Simulation summary

r2SCAN+rVV10 run on Cd₂Si₂SbAs₃ [#5] finished: calculated band gap = 0.78 eV